compound	case	theory	remark	ν̃_harm [cm⁻¹]	vibrational wavenumber in the harmonic approximation with hydrogen exchanged for deuterium [cm⁻¹]
amorphous SiO2 with 4.1 OH/nm²	band of the Si-O stretch of OH bonded to Si (the lower in wavenumber of 2 such; one mode per cell) at the reacting site before the step O-H* + O-Ru(EtCp)* → (O)2Ru* + EtCpH (earlier: Ru(EtCp)(dmpd) binds at O-H and loses dmpd as Hdmpd; dmpd = 2,4-dimethylpentadienyl), computational cell 1.5 nm² in area	r2SCAN+rVV10	such values missed their lab check in r2SCAN+rVV10; one small patch, and a learned potential made the glass	908	903